DFT results

crystal	symmetry	case	method	remark	result	expt.
TlGaTe2	I4/mcm	(110) surface	r2SCAN+rVV10	may be polar	γ_surf 0.60 J/m2	-
γ′-Cu₃Al	-	-	revTPSS	-	ΔE_f -0.20 eV atom⁻¹	Cu3Al (phase not stated): formation enthalpy = -16.8 kcal/mol (298 K)
K₂NiH₅	P4/mmm	-	r2SCAN	-	G 10 GPa; Young modulus 25 GPa	-
CdSnSb2	I-42d	-	the relaxation of a second structure type (r2SCAN+rVV10)	-	computed change in the Kohn–Sham gap on adopting the α-NaFeO₂ structure type 0.00 eV; volume difference of the α-NaFeO₂-type polymorph relative to the original structure -20.5 %	-
Bi₆Cr₂O₁₅(110)	Ccc2	non-spin-polarized	r2SCAN	-	γ_surf 0.37 J/m2	-
Fe₂Co₃Si	P3̄m1	-	r2SCAN	-	ρ_calc 7.85 g/cm3; energy relative to competing phases 15 meV per atom; cohesive energy E_c 5.03 eV atom⁻¹; total DOS at the Fermi energy 0.22 per eV per atom	-
Mn₃Si	Fm3̄m	-	PBEsol+DMFT at 600 K with a fixed double counting	-	magnetic-ion character at the poorer band edge in DMFT, set to 0 if gapless or if a wide band determines the gap 0.00 %; DMFT average long-lived local moment per Mn atom 1.19 μ_B	-
AlSiP3	Pnma	-	HSE06	-	computed lowest direct bandgap 1.90 eV	-